First-principles data

Calculations on Ti2S3O (space group Amm2) (-1.6% uniaxial strain parallel to [010]) with DFT-PBEsol yield a longest distance from O to its first shell of neighbours of 2.042 Å and a mean transverse strain of 0.261 %. With PBE+D3(BJ), we obtain for Nb2O5 (niobium(V) oxide) (space group P21/m) (-2.4% uniaxial strain parallel to [100]) a longest distance from O to its first shell of neighbours of 2.196 Å and a mean transverse strain of 0.681 %. Calculations on Ru2LaNaO6 (space group Amm2) (+3% biaxial strain parallel to (001)) with DFT-PBE yield a longest distance from O to its first shell of neighbours of 2.096 Å and a strain normal to the (001) plane of -2.869 %. With rev-vdW-DF2, we obtain for Pb3SnO4 (space group Pm) (-1% biaxial strain in the (001) plane) a longest distance from O to its first shell of neighbours of 2.462 Å and a strain normal to the (001) plane of 0.523 %. Calculations on AlInCdO4 (space group Imma) (+3% biaxial strain parallel to (001)) with DFT-PBE yield a longest distance from O to its first shell of neighbours of 2.254 Å and a strain normal to the (001) plane of -3.538 %. Calculations on V4AgLuO12 (space group P-1) (-0.5% biaxial strain parallel to (001)) with DFT-PBEsol yield a longest distance from O to its first shell of neighbours of 2.016 Å and a strain normal to the (001) plane of 0.295 %. Calculations on RuO4 (ruthenium tetroxide) (space group C2/c) (-0.8% uniaxial strain parallel to [001]) with r2SCAN+D3(BJ) yield a longest distance from O to its first shell of neighbours of 1.689 Å and a mean transverse strain of 0.202 %. Calculations on Li4GeCO6 (space group C2) (at 4 GPa) with DFT (r2SCAN) yield a longest distance from O to its first shell of neighbours of 1.931 Å and a change in volume of -5.658 %. Calculations on AlTaO4 (space group Cmmm) (at 6 GPa) with DFT-PBEsol yield a longest distance from O to its first shell of neighbours of 1.977 Å and a change in volume of -2.494 %. With DFT-PBE, we obtain for ordered Mg0.125Zn0.875O (space group Pm) (+0.8% biaxial strain parallel to (010)) a longest distance from O to its first shell of neighbours of 2.022 Å and a strain normal to the (010) plane of -0.813 %. Calculations on W3MoO12 (space group Amm2) with DFT (r2SCAN) yield a longest distance from O to its first shell of neighbours of 1.901 Å. Calculations on ordered Sn0.5Si0.5O2 (space group Cmmm) (-3% biaxial strain parallel to (001)) with DFT-PBEsol yield a longest distance from O to its first shell of neighbours of 2.223 Å and a strain normal to the (001) plane of 2.253 %. With DFT-PBEsol, we obtain for NbTaTl2S5O (space group Pmmm) (at 3 GPa) a longest distance from O to its first shell of neighbours of 2.196 Å and a change in volume of -2.828 %. Calculations on ZnMg2O3 (space group Immm) (+2% biaxial strain parallel to (010)) with DFT-PBE yield a longest distance from O to its first shell of neighbours of 2.217 Å and a strain normal to the (010) plane of -1.601 %. With DFT-PBE, we obtain for Zn2CdMg3O6 (space group Cm) (+2% biaxial strain parallel to (001)) a longest distance from O to its first shell of neighbours of 2.222 Å and a strain normal to the (001) plane of -2.233 %. Calculations on Ta2FeBiO8 (space group Cm) (+2% uniaxial strain parallel to [010]) with DFT-PBEsol yield a longest distance from O to its first shell of neighbours of 2.442 Å and a mean transverse strain of -0.570 %. Calculations on RuIrO4 (space group P21/c) (-3% biaxial strain in the (001) plane) with DFT (r2SCAN) yield a longest distance from O to its first shell of neighbours of 1.999 Å and a strain normal to the (001) plane of 2.881 %. Calculations on monoclinic magnesium tungstate (-2% biaxial strain parallel to (010)) with DFT (r2SCAN) yield a longest distance from O to its first shell of neighbours of 2.134 Å and a strain normal to the (010) plane of 1.797 %. With rev-vdW-DF2, we obtain for PbO (lead(II) oxide) (space group Pmn21) (+1.5% biaxial strain parallel to (010)) (remark: doubtful) a longest distance from O to its first shell of neighbours of 2.391 Å. Calculations on monoclinic wolframite scandium niobate (-1% biaxial strain parallel to (001)) with DFT (r2SCAN) yield a longest distance from O to its first shell of neighbours of 2.178 Å and a strain normal to the (001) plane of 0.836 %. With DFT-PBEsol, we obtain for MnO2 (space group Pnnm) (+3% uniaxial strain along [001]) a longest distance from O to its first shell of neighbours of 1.885 Å and a mean transverse strain of -0.910 %. With DFT-PBEsol, we obtain for thenardite (sodium sulphate) a longest distance from O to its first shell of neighbours of 1.494 Å. With DFT-PBE, we obtain for KLaTi2O6 (space group Amm2) a longest distance from O to its first shell of neighbours of 2.079 Å. Calculations on Ru3TiO8 (space group Immm) (-0.8% biaxial strain parallel to (001)) with DFT (r2SCAN) yield a longest distance from O to its first shell of neighbours of 2.010 Å and a strain normal to the (001) plane of 0.413 %. Calculations on BaTiO3 (BTO) (space group C2221) with DFT-PBE yield a longest distance from O to its first shell of neighbours of 2.004 Å. With DFT-PBE, we obtain for ordered W0.5Mo0.5O3 (space group P21/m) a longest distance from O to its first shell of neighbours of 1.909 Å. With DFT (r2SCAN), we obtain for TiGeSi2O8 (space group Immm) a longest distance from O to its first shell of neighbours of 1.958 Å. With DFT-PBE, we obtain for GeSiN2O (space group Cm) (-1% uniaxial strain parallel to [100]) a longest distance from O to its first shell of neighbours of 1.777 Å and a mean transverse strain of 0.174 %. Calculations on Mn5O8 (space group C2/m) (-3.6% uniaxial strain parallel to [010]) with DFT-PBEsol (remark: doubtful: this method may have relaxed the cell to another structure than the given one) yield a longest distance from O to its first shell of neighbours of 2.072 Å and a mean transverse strain of 1.101 %. With DFT-PBE, we obtain for ordered ZnIn0.5Al1.5O4 (space group Cm) (-1% uniaxial strain parallel to [100]) a longest distance from O to its first shell of neighbours of 2.236 Å and a mean transverse strain of 0.284 %. With DFT-PBEsol, we obtain for MnCoW2O8 (space group P2) (-2.25% uniaxial strain along [001]) a longest distance from O to its first shell of neighbours of 2.135 Å and a mean transverse strain of 0.727 %. Calculations on VWNb2O8 (space group C2/m) (+0.8% biaxial strain parallel to (100)) with DFT-PBE (remark: not the ground state) yield a longest distance from O to its first shell of neighbours of 2.073 Å and a strain normal to the (100) plane of -0.969 %.